DFT results

formula, system, functional, remark, result
OH-terminated amorphous Al2O3 (7.2 OH nm⁻²), "C atom (bonded to 3 H and S) of intact adsorbed MeSH, areal coverage of 0.90 per square nanometer", HSE06 ΔSCF on r2SCAN+rVV10 geometries, "its lab check passed, but had no case like this; one small patch, and a learned potential made the glass; the surface is metastable, as it has a lower form", "core-level C 1s binding energy (from the vacuum level of the adsorbate-free surface, calibrated to one measured line) 291.13 eV"
amorphous HfO2 surface with an OH density of 6.7 nm⁻², "diethyl sulfide adsorbed, A = 1.19 nm² per cell", HSE06-D3(BJ)//r2SCAN+rVV10, not checked against measurements; one patch of a glass that a learned potential made, molecular adsorption energy (negative if bound) -1.37 eV